Computed values

We ran DFT (PBEsol) on TiHfZr7 (P-6m2, hexagonal) and found that its formation energy is 0.01 eV per atom.
We ran optB88-vdW on Cs2Tl3Br5 (C2/m) (remark: doubtful: it includes the strain energy of another functional's geometry) and found that its formation energy is -1.58 eV per atom.